First-principles data

When a wurtzite Al0.67Sc0.33N(0001) capacitor with short-circuited Al(111) electrodes (8 cation planes thick, ordered alloy with zigzag chains of the rarer cation, fcc Al strained to fit the film, abrupt single-domain model, with 1 N removed and 1 O added for each outermost cation at its top interface, polarized toward the top interface) is calculated with RPBE on r2SCAN+rVV10 geometries (remark: not checked against measurements; an electrode reconstructed; an electrode reconstructed in the reference capacitor; includes any change in the interface's reconstruction), the energy change from the stoichiometric interface (relative to N2 and O2 at 0 K, uncorrected) is -2.14 eV per N replaced.